Simulation summary

PBEsol predicts that VFeNi₂ [No. 123] (remark: doubtful) has a magnetic moment of 0.22 μB/atom.